compound, symmetry, functional, shear modulus G [GPa], Young's modulus (Y) [GPa]
Mn3Pt5, Cmmm, r2SCAN meta-GGA, 90, 235
Zr2GaSb3, P-4m2, r2SCAN meta-GGA, 67, 164